Computed values

Q: What does DFT-r2SCAN give for antimony-doped ZnTe (F-43m) with a dopant concentration of 5.6×10²⁰ atoms/cm³ (3.12% of the tellurium replaced) (neutral dopants in a periodic supercell, lattice constants fixed at the undoped r2SCAN+rVV10 values, without SOC) (remark: the same calculation in HSE06 missed its lab check)?
A: The absorption-edge blueshift is 0.178 eV, the free-hole optical mass m_opt is 0.527 mₑ and the unscreened Drude plasma energy is 1.21 eV.